With HSE12s, we obtain for C2Sc3Y [R-3m] a bulk modulus of 85 GPa. With GGA-PBEsol, we obtain for P2PtY [I-4m2] a density of states within about 0.2 eV of the Fermi level of 0.292 states/eV per atom, a mean Fermi velocity of 6.697 10⁵ m/s, a shear modulus (Hill average) of 66.92 GPa, a Young's modulus (Hill average) of 172.5 GPa, an elastic constant C11 of 183.4 GPa and an elastic constant C12 of 97.32 GPa. Calculations on CdI4V [C2/m] with HSE06+D3(BJ) yield a volume of 32 Å³ per atom. Calculations on Ni2Pt7 [P-31m] with HSE yield a density of states within about 0.2 eV of the Fermi level of 0.508 states/eV per atom, a spin polarisation near the Fermi level of -8.32 % and a largest spin moment on one atom of 1.487 μB.